{"compound": "ilmenite CdTiO3", "space_group": "R-3", "system": "(0001) surface, atoms: as cut, against: CdTe", "method": "band alignment (HSE06, as a correction to r²SCAN+rVV10)", "conduction-band discontinuity ΔE_C with respect to CdTe (HSE06 hybrid functional) [eV]": 4.05, "HSE06 hole injection barrier from CdTe [eV]": -0.98, "barrier height min(Φ_e, Φ_h) from CdTe at the HSE06 level [eV]": -0.98}